Computed values

With MACE-MPA-0 (machine-learned potential), we obtain for Zr3MgN4 [I4/mmm, no. 139] an elastic stiffness constant C44 of 129.0 GPa, a Poisson's ratio (Voigt–Reuss–Hill average) of 0.235, a vL (polycrystal) of 7.891 km/s, an isotropic aggregate VS of 4.642 km/s and a θD from the mean sound velocity of 672.7 K.
Calculations on SnSi5Ge6 [C222, no. 21] with PBEsol yield a harmonic mean of the directional hole effective masses of 0.128 m0.